formula & symmetry & functional & result \\
\hline
HfS2I2 & C2/m, No. 12 & r2SCAN+rVV10 & effective hole mass for density of states calculations 5.4 m₀; effective density of states for holes at T = 300 K 3.2e+20 cm^-3; VB1–VB2 splitting 0.07 eV \\
CuSe2Br & P21/c & r2SCAN+rVV10 & effective hole mass for density of states calculations 3.1 m₀; effective density of states for holes at T = 300 K 1.4e+20 cm^-3; VB1–VB2 splitting 0.00 eV \\
WO(Se2O5)(SeO3) & Cc, No. 9 & r2SCAN+rVV10 & effective hole mass for density of states calculations 10 m₀; effective density of states for holes at T = 300 K 8.5e+20 cm^-3; VB1–VB2 splitting 0.00 eV \\
PdHfSe2 & P2_1/c, No. 14 & r2SCAN+rVV10 & effective hole mass for density of states calculations 0.83 m₀; effective density of states for holes at T = 300 K 1.9e+19 cm^-3; VB1–VB2 splitting 0.27 eV \\
Se2IBr & C2/c & r2SCAN+rVV10 & effective hole mass for density of states calculations 2.2 m₀; effective density of states for holes at T = 300 K 7.9e+19 cm^-3; VB1–VB2 splitting 0.08 eV \\
C8H6Br2Cu2N4 & P2_1/c, No. 14 & r2SCAN+rVV10 & effective hole mass for density of states calculations 11 m₀; effective density of states for holes at T = 300 K 9.4e+20 cm^-3; VB1–VB2 splitting 0.00 eV \\
NbSe2IBr & P-1, No. 2 & r2SCAN+rVV10 & effective hole mass for density of states calculations 3.2 m₀; effective density of states for holes at T = 300 K 1.5e+20 cm^-3; VB1–VB2 splitting 0.69 eV \\
CaCd5Cl12 & C2/m, No. 12 & r2SCAN+rVV10 & effective hole mass for density of states calculations 16 m₀; effective density of states for holes at T = 300 K 1.7e+21 cm^-3; VB1–VB2 splitting 0.00 eV \\
Ca2PbBr6 & C2/m, No. 12 & r2SCAN+rVV10 & effective hole mass for density of states calculations 4.0 m₀; effective density of states for holes at T = 300 K 2e+20 cm^-3; VB1–VB2 splitting 0.53 eV \\
LiFe3Cl8 & C2/m, No. 12 & r2SCAN+U+rVV10 & effective hole mass for density of states calculations 6.1 m₀; effective density of states for holes at T = 300 K 3.8e+20 cm^-3; E(VB) − E(VB−1) in the spin channel of the valence-band maximum 0.12 eV \\
MnSiS4 & C2/m, No. 12 & r2SCAN+rVV10 & effective hole mass for density of states calculations 1.1 m₀; effective density of states for holes at T = 300 K 2.8e+19 cm^-3; E(VB) − E(VB−1) in the spin channel of the valence-band maximum 0.03 eV \\
C6H18N2O10Te2V2 & P21/c & r2SCAN+U+rVV10 & effective hole mass for density of states calculations 7.9 m₀; effective density of states for holes at T = 300 K 5.6e+20 cm^-3; VB1–VB2 splitting 0.00 eV \\